Simulation summary

Calculations on the point defect Fe_i in wurtzite GaN (charge +2, spin 2, about Cs symmetry, nucleus: Ga with 4 N at 1.89 to 2.06 Å and 1 Fe at 2.52 Å, 2.52 Å from the atom with the most spin, mean of 2 alike) with PBEsol on HSE06 geometries (remark: the isotropic part lacks core polarization) yield an isotropic hf interaction constant a of ⁶⁹Ga of -4.65 MHz and a Ga-69 dipolar hyperfine constant A_dip (A∥ = A_iso + 2A_dip) of 0.97 MHz.